Simulation summary

WC run on W2TeO9 in Cmmm finished: hole effective mass (harmonic mean over directions) = 1.769 m₀